Simulation summary

ωB97M-V/SMD//B3LYP-D4 gives the aqueous cleavage of the Si-O bond of SiF3-OSi(OH)3 (a cluster model of SiO2) by OH⁻ (no further explicit waters, etchant at 1 mol/L, associative path) (remark: this method missed its lab check; the change with temperature is unreliable; with so few waters the barrier may be far off) a Gibbs energy barrier at 80 °C (largest rise from the reactants or any minimum reached first) of 86.4 kJ/mol and a log10 of the Eyring rate per bond in s⁻¹ (80 °C, 1 mol/L of etchant) of 0.1.

ωB97M-V/SMD//B3LYP-D4 gives the H3O⁺-assisted aqueous hydrolysis of the Sn-O bond in the Sn silicate cluster SnF3-OSi(OH)3 (3 extra explicit H2O, [etchant] = 1 M, hydrolysis pathway) (remark: this method missed its lab check; the change with temperature is unreliable; the metal has fewer neighbors than in many solids, so may react far more easily than its film; the metal may hold too few waters; ωB97M-V's barriers on metals are below measured ones; forms with a further bridge, which can be much lower, were left out) a Gibbs energy barrier at 80 °C (largest rise from the reactants or any minimum reached first) of 46.6 kJ/mol, a log10 of the Eyring rate per bond in s⁻¹ (80 °C, 1 mol/L of etchant) of 6.0, a Gibbs energy barrier at 160 °C (largest rise from the reactants or any minimum reached first) of 46.6 kJ/mol and a log10 of the Eyring rate per bond in s⁻¹ (160 °C, 1 mol/L of etchant) of 7.3.

ωB97M-V/SMD//B3LYP-D4 predicts that In–O bond cleavage in In(OH)2(H2O)-OIn(OH)2(H2O) (a cluster model of In2O3) by Cl⁻ in aqueous solution (3 extra explicit H2O, [etchant] = 1 M, incoming ligand coordinates to the metal first) (remark: this method missed its lab check; the change with temperature is unreliable; the metal has fewer neighbors than in many solids, so may react far more easily than its film; the metal may hold too few waters; ωB97M-V's barriers on metals are below measured ones; forms with a further bridge, which can be much lower, were left out) has a Gibbs energy barrier at 80 °C (largest rise from the reactants or any minimum reached first) of 43.7 kJ/mol and a log10 of the Eyring rate per bond in s⁻¹ (80 °C, 1 mol/L of etchant) of 6.4.